CsInRuH6 (space group No. 149) | PBEsol | average electron effective mass: 1.15 m₀